Q: What does r2SCAN+rVV10 shifted to the HSE06 gap give for K3Se2S (P-62m)?
A: The long-wavelength refractive index is 1.88, the high-frequency dielectric constant is 3.54, the n at 589 nm is 1.96, the static electronic birefringence is 0.370, the birefringence (λ = 589 nm) is 0.434 and the direct absorption edge (α = 1 μm⁻¹) is 4.23 eV.

Q: What does r2SCAN+rVV10 shifted to the HSE06 gap give for Cs2Pd2RhS4 (Fmmm)?
A: The long-wavelength refractive index is 2.53, the high-frequency dielectric constant is 6.39, the n at 589 nm is 2.52, the static electronic birefringence is 0.227, the birefringence (λ = 589 nm) is 0.153 and the direct absorption edge (α = 1 μm⁻¹) is 1.48 eV.